DFT results

r²SCAN gives the (01-15) surface of ZrTa2C2 (R-3m) a γ_surf of 2.23 J/m².

r2SCAN+rVV10 predicts that P-3m1 Er2O2Se(0001) on I41/a CaWO4(112) has an ideal work of separation of 1.63 J/m², a minimum distance across the interface d_min of 2.01 angstrom and an interface dipole Δ of -1.06 eV.

r2SCAN+rVV10 with HSE06 band edges predicts that cubic KCl (110) deposited on cubic ErNiSb (110), fit 2 (remark: 4f levels left out) has a valence band offset of KCl with respect to ErNiSb of -5.60 eV and a conduction band offset of KCl with respect to ErNiSb of 0.598 eV.

HSE06 with spin–orbit coupling gives InAs/In0.5Al0.5As0.75Sb0.25 on InAs0.625P0.375(001) a conduction band offset of In₀.₅Al₀.₅As₀.₇₅Sb₀.₂₅ with respect to InAs of 0.709 eV, a valence band offset of InAs with respect to In₀.₅Al₀.₅As₀.₇₅Sb₀.₂₅ of 0.0400 eV, a computed band gap of InAs of 0.312 eV and a computed band gap of In₀.₅Al₀.₅As₀.₇₅Sb₀.₂₅ of 1.06 eV.

r2SCAN+rVV10 with HSE06 band edges predicts that C15 YNi₂ (100)/cubic LiCl (100) (remark: this method failed a lab check: a barrier's change between two metals on one substrate) has an electron barrier height of 3.21 eV and a hole barrier height of 4.68 eV.

r2SCAN+rVV10 with HSE06 band edges predicts that monolayer PtTeSe stacked on monolayer PtTe₂ (remark: unreliable, as it has next to no gap) has a conduction band offset of PtTeSe with respect to PtTe₂ of -0.316 eV.

r²SCAN predicts that titanium ruthenium silicide (TiRu₆Si₅) (Cmmm) has a shear elastic modulus of 118 GPa and a tensile modulus of 310 GPa.

r2SCAN+rVV10 predicts that the tetragonal SnO (001)/trigonal Si₃N₄ (101̄0) interface has an ideal work of separation of 0.946 J/m², a minimum distance across the interface d_min of 2.08 angstrom and an interface dipole Δ of -0.498 eV.